First-principles data

- ordered IrIn<sub>0.2</sub>Al<sub>0.8</sub> (space group P4/mmm): optPBE-vdW density of states within about 0.2 eV of the Fermi energy 0.248 states/eV per atom
- PtGeS<sub>2</sub>Se (space group C2/m), neutral sulfur vacancy (2-fold site), 30-atom cell, from the pure elements: DFT (LDA) (remark: doubtful: it includes the strain energy of another functional's geometry) E<sub>form</sub> 2.06 eV
- Hf<sub>2</sub>S<sub>3</sub> (space group R-3), (11-20) slab, 6.1 Å film: DFT-PBEsol work function Φ 4.64 eV
- GaZn<sub>8</sub>Ni<sub>6</sub> (space group R-3), (0001) slab, 9.7 Å film: DFT-PBEsol work function Φ 4.23 eV
- TiHf<sub>2</sub>SiC<sub>4</sub> (space group P3m1), (11-20) slab, 8.5 Å film: HISS valence band maximum below the vacuum level 4.10 eV
- Co<sub>2</sub>TaTi (space group P4/mmm), neutral tantalum vacancy, 32-atom cell: DFT-HSE06 density of states within about 0.4 eV of the Fermi energy 0.456 states/eV per atom
- LuNa<sub>3</sub>Cl<sub>6</sub> (space group R-3), (11-20) slab, 14.0 Å film: HSEsol valence band maximum below the vacuum level 8.04 eV
- SnZrS<sub>3</sub>Se (space group Pmn2<sub>1</sub>), free-standing 2D crystal, 1 layer: DFT (LDA) (remark: doubtful: it includes the strain energy of another functional's geometry) formation energy from the elements -0.93 eV per atom
- Zn<sub>2</sub>Cd<sub>3</sub>MgS<sub>6</sub> (space group P31m), (10-10) slab, 17.9 Å film: r²SCAN+D4 γ<sub>surf</sub> 0.50 J m⁻²
- CaAg2Zn2 (space group I4/mmm), In substituting for Ag, 1 in 10: DFT-r2SCAN unit-cell parameter a 4.244 Å, c-axis lattice parameter 11.22 Å, mean dopant–neighbour distance over the 8 closest atoms 2.863 Å, change in average atomic volume 1.270 %
- Zn<sub>4</sub>AuSr<sub>2</sub>Ge<sub>3</sub> (space group C222), lanthanum-on-strontium substitution, 1 in 6: HISS density of states within about 0.4 eV of the Fermi energy 0.231 states/eV per atom
- Sr2Pd3Au3Ga2 (space group C2/m): DFT (LDA) (remark: doubtful: it includes the strain energy of another functional's geometry) formation energy from the elements -0.60 eV per atom